{"formula": "Y2ZrScSn4", "sg": "Cm", "xc": "DFT-PBEsol", "bulk modulus B [GPa]": 81}